Task: estimate the r2SCAN-D4//ωB97X-D3(BJ) result for gaseous AlCl2(dmae) (name: dichloro(2-dimethylaminoethoxo)aluminium) (remark: not checked against measurements; the ion is at best metastable; a dipole-bound anion wouldn't show in this basis).
Answer: adiabatic electron affinity E$_{ea}$ -0.26 eV

Q: What does ωB97M-V//ωB97X-D3(BJ) give for gaseous SnCl2(NSi2H6) (name: dichloro(disilylamido)tin) (remark: not checked against measurements)?
A: The adiabatic electron affinity E$_{ea}$ is 3.93 eV.